Within PBEsol, Na on In's site in ZnInGaO4 (R3m) (ordered model, charge -2) (remark: its small supercell probably lowers the symmetry) is found to have a separation between the sodium atom and each of its 6 nearest oxygen atoms of 2.34 angstrom and a longitudinal force constant Φ_L(Na–O) for the 6 O atoms nearest to Na of 1.1 eV/Å².